We ran rev-vdW-DF2 on the dissociation of adsorbed ScCl3 into adsorbed ScCl2 and Cl on Al/Sc-terminated Al3Sc(111) with 16.4 preadsorbed Al atoms per nm² (1.16 nm² cell) (remark: the barrier may be too high, as the path starts above the reactants' lowest state; the surface itself rearranges; the layer rearranges into a lower form than its reference) and found that its transition-state Sc–Cl bond length for the bond being broken is 4.72 angstrom, its magnitude of the imaginary frequency at the transition state in the rigid-slab approximation is 25 cm^-1 and its zero-point vibrational energy correction to the forward reaction barrier is -0.01 eV.